{"formula": "Ni5Zn6", "sg": "Immm", "xc": "r²SCAN", "closest Ni–Zn contact distance [Å]": 2.42}
{"formula": "AgCoO3", "sg": "P-1", "xc": "HSE", "calculated minimum direct energy gap [eV]": 1.09, "calculated band-gap energy (incl. SOC) [eV]": 1.09, "calculated lowest direct energy gap with spin–orbit effects [eV]": 1.09}